Calculated properties

At the DFT (r2SCAN) level, an isolated P solute atom in platinum monoboride in #166 shows a ΔH_sol(P on B site) of 0.40 eV, an E_sol(P_B) at the solubility limit of 2.68 eV, a ΔV per P-for-B substitution of 7.2 Å³ and a P–vacancy binding energy for P on the B site of 0.79 eV.